Task: estimate the r2SCAN+rVV10 result for an In2TiS5(010) slab in C2/m.
Answer: surface energy 0.47 J/m2

Q: What does r²SCAN give for the (010) surface of AgZn3AuO5 in Cm?
A: The ionization potential is 5.81 eV.

Q: What does HSE give for MgIn4P4Te in R3m?
A: The calculated E_g (direct) is 1.21 eV.

Q: What does r2SCAN+rVV10 give for CaMg3Ge4As8 in P-4?
A: The formation enthalpy is -0.36 eV atom⁻¹.